Computed values

Formula & Symmetry & Functional & Bulk modulus K [GPa] \\
\hline
Cs$_4$In$_3$AlSi$_2$P$_8$ & P2$_1$2$_1$2, orthorhombic & r2SCAN+rVV10 & 33 \\